First-principles data

PET-OMat-S (machine-learned potential) run on rhombohedral Sc4HfAl2 (space group R-3m, No. 166) finished: E_form = -0.2 eV/atom
r2SCAN+rVV10 run on monoclinic Co3NiCu2 (space group Pm, No. 6) finished: net magnetic moment μ = 1.1 μ_B/atom
DFT (PBEsol) run on orthorhombic MgRuIn2 (space group Cmcm, No. 63) finished: Debye temperature from elastic wave velocities = 281.8 K
DFT (PBEsol) run on tetragonal CoCu2Al2(1 1 0) (space group I4mm, No. 107), 4.2 Å film finished: E_vac − E_F = 4.7 eV
hybrid DFT (HSE06) run on ramsdellite TiO2 (space group Pnma, No. 62), substitutional Mn impurity at the Ti site (MnTi), 1 in 16 finished: substitution energy E_sub = 4.8 eV
hybrid DFT (HSE06) run on monoclinic ZnMoO4 finished: smallest interatomic separation = 1.756 Å
hybrid DFT (HSE06) run on PdZnF6 (space group R-3), (11-20) surface, 10.0 Å film finished: calculated electronic band gap = 3.0 eV
DFT (r2SCAN) run on orthorhombic NaAlF4(1 1 0) (space group Cmcm, No. 63), 3.5 Å film finished: ionization energy = 8.7 eV